SevenNet-0 (machine-learned potential) run on NiPdSi2 (Pmn21) (remark: doubtful: it relaxed to a cell whose proportions differ from the given one's by over 8%) finished: volume = 13.5 Å³ per atom
PET-MAD-S 1.6 (machine-learned potential) run on La4O3S3 (P2/m), at 4.5 GPa finished: volume = 20.5 Å³ per atom
PBE run on Ru3NiGeSi2 (Pnma) finished: volume = 12.9 Å³ per atom
PET-OMat-S (machine-learned potential) run on PtCoFeTi (P4mm), +2% uniaxial strain along [110] finished: energy relative to the unstrained cell = 3.392 meV/atom, uniaxial stress, positive in tension = 4.109 GPa
PBEsol run on ordered Sc0.5In0.5N (Pm), -1.5% uniaxial strain along [100] finished: theoretical band gap = 1.37 eV
PBE run on MoHfN2 (P-6m2), -1% biaxial strain in the (0001) plane finished: volume = 10.8 Å³ per atom
r2SCAN run on Ni3IrSi4 (Cc), +1.6% uniaxial strain along [001] finished: lattice constant a = 6.455 Å, lattice constant b = 10.60 Å, lattice constant c = 6.785 Å, density = 7.877 g/cm³, mean distance to the nearest neighbour = 2.306 Å, shortest distance from Ir to its first shell of neighbours = 2.352 Å
GW (G₀W₀@PBE) run on TaAlBa2O6 (Fm-3m) finished: theoretical smallest direct gap = 5.135 eV
PBEsol run on zinc blende Si0.5Ge0.5, +3.6% biaxial strain in the (110) plane finished: energy relative to the unstrained cell = 30.11 meV/atom, mean in-plane stress, positive in tension = 6.047 GPa
HSE06@PBE run on 14H-SiC finished: theoretical smallest direct gap = 3.955 eV; vs experiment: SiC (3C, F-43m): smallest direct gap = 6.0 eV (298 K)
PBEsol run on ordered Mg0.6Zn0.4O (R-3m) finished: elastic constant C13 = 91.35 GPa, elastic constant C33 = 326.5 GPa, elastic constant C44 = 80.73 GPa
PET-OMAD-S (machine-learned potential) run on ordered Ga0.5Al0.5 (R-3m), -2% biaxial strain in the (0001) plane finished: volume = 16.4 Å³ per atom
PBEsol run on SnZnSSe, sheet, -1% uniaxial strain in its plane, at right angles to a shortest lattice vector finished: energy relative to the unstrained cell = 0.145 meV/atom, uniaxial stress, positive in tension = -0.069 N/m
revPBE run on alpha-MnS (Fm-3m) (remark: not the ground state) finished: magnetic moment = 2.38 μB per atom
LDA run on Heusler InAg2Sc finished: density of states within about 0.2 eV of the Fermi level = 0.370 states/eV per atom, mean Fermi velocity = 6.344 10⁵ m/s
PBE run on Ta2O5 (Pmmn), +1% biaxial strain in the (100) plane finished: energy relative to the unstrained cell = 2.665 meV/atom, mean in-plane stress, positive in tension = 3.169 GPa
PBE run on MoNi6Si6 (P6/mmm), -1.2% biaxial strain in the (0001) plane (remark: doubtful) finished: density of states within about 0.4 eV of the Fermi level = 0.433 states/eV per atom
PBEsol run on α-Ge3N4 finished: volume = 12.5 Å³ per atom
PBE run on B2 RuSi, +3.6% shear strain between [001] and [110] (remark: without LO-TO splitting) finished: highest zone-center phonon = 268 cm⁻¹
PBE run on SnMgSTe (P4/mmm), at 1.5 GPa finished: lattice constant a = 4.099 Å, lattice constant c = 6.036 Å, density = 4.955 g/cm³, mean distance to the nearest neighbour = 2.899 Å
LAK run on TiCo (Pm-3m) finished: density of states within about 0.2 eV of the Fermi level = 0.497 states/eV per atom, mean Fermi velocity = 4.359 10⁵ m/s, spin polarisation near the Fermi level = 69.99 %, largest spin moment on one atom = 1.666 μB
optB88-vdW run on Nb3Al (R-3m), on the lattice of AlMo3 finished: density of states within about 0.2 eV of the Fermi level = 0.719 states/eV per atom, mean Fermi velocity = 5.049 10⁵ m/s
revPBE run on ordered BaZr0.5Ti0.5O3 (Fm-3m) (remark: doubtful: it includes the strain energy of another functional's geometry) finished: formation energy = -2.98 eV per atom
WC run on NaPt2 (Fd-3m), on the lattice of CaPt2 finished: density of states within about 0.2 eV of the Fermi level = 0.437 states/eV per atom
HSE06@PBE run on PtLi2F6 (P42/mnm), +3% biaxial strain in the (001) plane finished: theoretical band gap = 4.67 eV
PET-MAD-S 1.6+D3(BJ) (machine-learned potential) run on tetragonal LaOBiS2, +0.75% uniaxial strain along [110] finished: energy relative to the unstrained cell = 0.536 meV/atom, uniaxial stress, positive in tension = 1.034 GPa
PBEsol run on NiTiSi2 (P4/mmm), +2% uniaxial strain along [001] finished: mean transverse strain = -0.563 %
PBE run on BiSbO4 (P-4m2), at 4 GPa finished: change in volume = -3.495 %
SevenNet-0+D3(BJ) (machine-learned potential) run on ZnSc2SiO6 (P21/c), +0.75% shear strain between [100] and [010] finished: energy relative to the unstrained cell = 0.138 meV/atom, shear stress = 0.575 GPa
MEAM (force field) run on Al3Pt2 (P-3m1), at 10 GPa finished: volume = 15.4 Å³ per atom
PBE run on NbNa3O8 (I-42m), -2% biaxial strain in the (001) plane finished: strain normal to the (001) plane = 2.598 %
PET-MAD-S 1.6 (machine-learned potential) run on AlB4P5 (R3m) finished: shear modulus (Hill average) = 107.1 GPa, Young's modulus (Hill average) = 256.2 GPa, elastic constant C11 = 284.7 GPa, elastic constant C12 = 51.08 GPa, elastic constant C13 = 62.26 GPa, elastic constant C33 = 352.2 GPa